With r2SCAN, we obtain for SrGaAl (P4/nmm) an average net Bader charge per Sr atom of 1.27 e, an average net Bader charge per Ga atom of -1.76 e and an average net Bader charge per Al atom of 0.49 e.
Calculations on PbTiO₃ (P2/c, No. 13) with r2SCAN yield a hole effective mass at 10° from the a* axis of 0.59 m_0, a hole effective mass along the b axis of 2.2 m_0 and an effective hole mass along a direction tilted 10° from the c axis of 2.3 m_0.
With r2SCAN, we obtain for 119Sn Mössbauer spectroscopy of Pd₆SnTeS (I4mm, No. 107) a Sn isomer shift δ (vs. CaSnO₃ or SnO₂) of 1.58 mm/s, a Mössbauer quadrupole splitting of tin of 0.25 mm/s, a V_zz at the Sn nucleus of -3.00 ×10²¹ V/m² and a η_Q(Sn) of 0.00.
Calculations on V2CrCo (P4/mmm) with r2SCAN yield a magnetic moment of 0.3 μB/atom.
With r2SCAN+rVV10, we obtain for CsHgAsSe₃ (P2₁/c, No. 14) an electron effective mass at 9° from c* of 0.39 m_0, an electron effective mass at 9° from the a axis of 0.95 m_0 and an electron effective mass along [010] of 15 m_0.
Calculations on La₃Mg₂Pd₃In (Amm2, No. 38) with r2SCAN yield a free-carrier plasma energy without interband screening of 3.11 eV, a minimum unscreened ħω_p over polarizations of 2.32 eV, a lowest bulk plasmon energy of 10.64 eV, a localized surface plasmon resonance quality factor −ε_1/ε_2 at 633 nm of 0.44, a solar absorptance α_s (opaque) of 40 % and a luminous transmittance of a 10 nm thick film of 34 %.
Calculations on Cs₃ReO₅ (Cmcm, No. 63) with r2SCAN yield a Cs 5p electron count per atom (filled states) of 5.9, a centre of gravity of the occupied Cs 5p states with respect to the top of the valence band of -7.07 eV, a Re 5d electron count per atom (filled states) of 3.9, a centre of gravity of the occupied Re 5d states with respect to the top of the valence band of -4.46 eV, an O 2p electron count per atom (filled states) of 4.9 and a centre of gravity of the occupied O 2p states with respect to the top of the valence band of -1.98 eV.
With r2SCAN, we obtain for 119Sn Mössbauer spectroscopy of PtSnTe (Pca2₁, No. 29) a Sn isomer shift δ (vs. CaSnO₃ or SnO₂) of 2.01 mm/s, a Mössbauer quadrupole splitting of tin of -1.62 mm/s, a V_zz at the Sn nucleus of 19.5 ×10²¹ V/m² and a η_Q(Sn) of 0.14.
Calculations on ZrPd₆Ag (P4/mmm, No. 123) with r2SCAN yield a shear modulus of 54.4 GPa, an E-modulus of 148 GPa, a Poisson's ratio (μ) of 0.36, a volumetric mass density of 11 g/cm3, an incompressibility K of 170 GPa and a universal anisotropic index of 1.8.
With r2SCAN+U+rVV10, we obtain for KBiNiBr₆ (P312, No. 149) an effective mass of electrons in the (001) plane of 18 m_0 and a m_e* along c of 15 m_0.
With r2SCAN+rVV10, we obtain for RbNaAgBi (P2₁/m, No. 11) an average net Bader charge per Rb atom of 0.72 e, an average net Bader charge per Na atom of 0.79 e, an average net Bader charge per Ag atom of -0.30 e and an average net Bader charge per Bi atom of -1.21 e.
With r2SCAN, we obtain for CaMnCuAs2 (I-4m2) a μ_0M of 0.49 T and a spin polarisation P(E_F) of 100 %.